First-principles data

interstitially incorporated Ru in amorphous LaAlO3, charge +2, Fermi level at mid-gap, mean over cells' lowest sites by HSE06 on r²SCAN geometries (remark: not checked against measurements; a learned potential made the glass) → solution energy relative to a free ruthenium atom -3.21 eV
Mo (Im-3m), B trapped at a vacancy, B next to 13 Mo, including the vacancy's formation, B taken from B2H6 with release of H2 by PBEsol on rescaled r²SCAN geometries (remark: not checked against measurements) → dissolution energy neglecting zero-point vibrations 1.95 eV, energy of dissolution (r2SCAN ZPVE included) 1.55 eV